formula, case, functional, N 2p character of the excess-electron orbital in the rearranged anion [%], C 2p character of the excess-electron orbital in the rearranged anion [%], La 5d character of the excess-electron orbital in the rearranged anion [%], C 2s character of the excess-electron orbital in the rearranged anion [%], fraction of the rearranged anion's excess-electron orbital lying outside the occupied free-atom shells [%], square root of the mean-square radius of the rearranged anion's excess-electron orbital [angstrom]
gaseous LaCl3(NCMe), name: (acetonitrile)trichlorolanthanum, ωB97M-V//ωB97X-D3(BJ), 38, 27, 9, 8, 9, 1.8